DFT results

| Formula | Space group | System | Theory | Remark | Surface energy [J/m2] |
|---|---|---|---|---|---|
| AgBi₃O₆ (silver bismuth oxide) | P2₁/c | (010) face | r2SCAN meta-GGA | - | 0.61 |
| LiAlSi | F-43m | (331) surface | r2SCAN meta-GGA | may be polar | 0.96 |
| Li2ZnAl2(CN2)5 | C222 | (501) surface | r2SCAN meta-GGA | - | 0.90 |
| GaSI₇(012) surface | Pc | - | r2SCAN meta-GGA | - | 0.06 |
| (BF₃)(CF₄)₂(ClO₂F) | P1 | (11̄1) face | r2SCAN+rVV10 | - | 0.08 |
| CsCuGeSe3 | Fddd | (012) surface | r2SCAN meta-GGA | perhaps lowered by a distortion | 0.09 |
| CrNbO₄ (chromium niobium oxide) | C2/m | (010) face | r2SCAN+U | - | 1.06 |
| TiWB2 | Amm2 | (111) surface | r2SCAN meta-GGA | - | 3.30 |
| Mg₂HgZnSb₄ (magnesium mercury zinc antimonide) | P2₁ | (010) face | r2SCAN meta-GGA | - | 0.40 |
| CsTl3Sn4S6 | P-1 | (-111) surface | r2SCAN+rVV10 | - | 0.30 |
| Zn₂Ga₄O₇F(0001) surface | R3m | - | r2SCAN meta-GGA | - | 0.04 |
| Pb₂CdS₃ (lead cadmium sulfide) | P3̄m1 | (011̄3) face | r2SCAN meta-GGA | - | 0.34 |
| Li₂MgNiO₄ (lithium magnesium nickel oxide) | P2/c | (100) face, NSP calculation | r2SCAN meta-GGA | - | 1.24 |
| ZnRuS₄ (zinc ruthenium sulfide) | P2₁/c | (001) face | r2SCAN meta-GGA | - | 0.75 |
| VMn₂Co₃Ge₂Si(011) surface | Amm2 | - | r2SCAN meta-GGA | - | 1.86 |
| Na₂LiTaNb₂O₆(101̄0) surface | P3m1 | - | r2SCAN meta-GGA | may be polar | 1.71 |